Computed values

| formula | space group | theory | result |
|---|---|---|---|
| Sc₃ZrC₂Te₂ | P3m1, #156 | r²SCAN | interband imaginary permittivity ε″ at 0.5 eV 24; interband imaginary permittivity ε″ at 0.75 eV 5.3; interband imaginary permittivity ε″ at 1 eV 5.0; interband imaginary permittivity ε″ at 1.25 eV 10; interband imaginary permittivity ε″ at 1.5 eV 7.7; interband imaginary permittivity ε″ at 2 eV 12 |
| TaMn₂Pt₃ | P4/mmm, #123 | r²SCAN | density of electronic states at ε_F 0.23 per eV per atom |
| Ba₅AlRh₂O₁₁ | Pnma, #62 | r²SCAN | n(Ba 5p) per atom summed over filled states 5.9; centroid of the occupied Ba 5p PDOS (E_VBM = 0) -11.56 eV; n(Al 3p) per atom summed over filled states 0.8; centroid of the occupied Al 3p PDOS (E_VBM = 0) -3.57 eV; n(Rh 4d) per atom summed over filled states 6.8; centroid of the occupied Rh 4d PDOS (E_VBM = 0) -3.97 eV |
| CsSrAsCl6 | P312 | r2SCAN with spin–orbit coupling | spin-splitting energy ΔE (VB) 0.00 meV; conduction band spin-splitting energy 170 meV |
| In₂GeSe₄ | C2/m, #12 | r2SCAN+rVV10 | bulk modulus 52 GPa |
| Zr₃Cu₂Si₄ | C2/m, #12 | r²SCAN | Zr 4d PDOS at E_F (states/eV/Zr atom) 0.40; Cu 3d PDOS at E_F (states/eV/Cu atom) 0.058; Si 3p PDOS at E_F (states/eV/Si atom) 0.085 |
| Sc3Ag2Al7 | R-3m | r²SCAN | plasma frequency 3.52 eV; root-mean-square Fermi velocity 4.67 ×10⁵ m/s; λ × ρ_0 19.8 ×10⁻¹⁶ Ω m²; minimum plasma frequency 3.32 eV; maximum Drude plasma frequency 3.62 eV; ρ_0λ along the best axis 18.6 ×10⁻¹⁶ Ω m² |
| RbAu₂F₇ | C2/c, #15 | r²SCAN | n(Rb 4p) per atom summed over filled states 6.0; centroid of the occupied Rb 4p PDOS (E_VBM = 0) -7.34 eV; n(Au 5d) per atom summed over filled states 8.6; centroid of the occupied Au 5d PDOS (E_VBM = 0) -2.85 eV; n(F 2p) per atom summed over filled states 5.6; centroid of the occupied F 2p PDOS (E_VBM = 0) -2.84 eV |
| ordered Ta₀.₈Nb₀.₂Ir | P4/mmm, #123 | r²SCAN | distance between the nearest tantalum and iridium atoms 2.78 Å; distance between the nearest niobium and iridium atoms 2.82 Å |
| Na₄Pu₃HfTe₈ | R3̄m, #166 | r2SCAN+rVV10 | DOS at E_F with SOC 0.90 per eV per atom |
| ordered Hf₀.₅Zr₀.₅Si₂ | Amm2, #38 | r²SCAN | bulk modulus 133 GPa |
| CuMg₃₀NbO₃₂ | P4/mmm, #123 | r²SCAN | electron effective mass along c 3.6 mₑ |
| C₁₄H₁₅ClCuN₂O₇ | P1̄, #2 | r2SCAN+rVV10 | distance between the nearest copper and chlorine atoms 2.24 Å |
| La₈Ag₂Zn | C2/m, #12 | r²SCAN | volume-normalized absorption cross section of a small nanosphere in water (400–700 nm) 19 μm²/μm³; volume-normalized absorption cross section of a small nanosphere in water (700–1350 nm) 3.9 μm²/μm³ |
| HgCo₂Cl₆ | C2/c, #15 | r2SCAN+U+rVV10 | mean local plus induced spin moment per Co atom 3 μ_B |
| Rh₂NbIn | Fm3̄m, #225 | r²SCAN | n(Rh 4d) per atom summed over filled states 8.3; occupied Rh 4d band center relative to the Fermi level -3.16 eV; n(Nb 4d) per atom summed over filled states 4.0; occupied Nb 4d band center relative to the Fermi level -3.33 eV; n(In 5s) per atom summed over filled states 1.1; occupied In 5s band center relative to the Fermi level -7.18 eV |